Simulation summary

LAK on r²SCAN geometries run on amorphous Ga-Zn oxide (Ga:Zn = 2:1), Ga atom (bonded to 5 O at 1.86 to 2.10 Å), defect-free, quenched sample 3 (remark: such values missed their lab check; a learned potential made the glass) finished: C_Q(⁷¹Ga) = 17.8 MHz